Calculated properties

[r2SCAN meta-GGA] cubic SnAu₄Sb in F-43m: permittivity at 633 nm (ε1) = 3.9, permittivity at 633 nm (ε2) = 18
[r2SCAN meta-GGA] Rb2PaF7 in C2/c: elastic constant (C11) = 57.5 GPa, elastic constant (C12) = 25.1 GPa, elastic constant (C13) = 32.3 GPa, elastic constant (C22) = 63.0 GPa, elastic constant (C23) = 23.3 GPa, elastic constant (C33) = 71.3 GPa
[r2SCAN meta-GGA] orthorhombic RuZr₂Y in Immm: permittivity at 633 nm (ε1) = 2.2, permittivity at 633 nm (ε2) = 22
[r2SCAN meta-GGA] orthorhombic Np₃NaCs₄O₁₂ in Immm: electron density of states mass = 17 m_e, effective density of conduction states at 300 K = 1.7e+21 per cm³, distance to the next conduction band of its spin = 0.53 eV, distance to the conduction bottom of the other spin = 0.01 eV, hole density of states mass = 14 m_e, effective density of valence states at 300 K = 1.3e+21 per cm³